Compound	System	Functional	Remark	Result
methylated amorphous SiO2 as a model for SiOCH, with 2.8 Si–CH3 nm⁻² and 1.4 OH nm⁻²	bis(hexafluoroacetylacetonato)copper adsorbed on a full inhibitor layer of (dimethylamino)trimethylsilane (bound by SiMe3(NMe2) + H* → SiC3H9* + C2H7N; 0.7 per nm²), cell footprint 1.45 nm²	r2SCAN+rVV10	crowded by its periodic images; one patch of a glass that a learned potential made; the slab may have a lower form	nearest-neighbor distance from the molecule's F to inhibitor H 2.33 angstrom; height of the precursor Cu atom above the topmost heavy atom of the undisturbed layer -0.6 angstrom; net Bader charge of the adsorbed molecule -0.05 e
clean tungsten (110) surface	reaction HfCpCl3 → Hf(C5H5)Cl2* + Cl* (HfCpCl3 = trichloro(cyclopentadienyl)hafnium) at a full inhibitor layer of butanethiol (bound by BuSH → C4H9S* + ½ H2; 6.1 per nm²), cell footprint 1.48 nm²	optB88-vdW//r2SCAN+rVV10	not checked against measurements; from a constrained structure, not a true saddle; its electronic state is in doubt	transition-state energy relative to the separated reactants 4.96 eV; reaction barrier from the adsorbed state 5.40 eV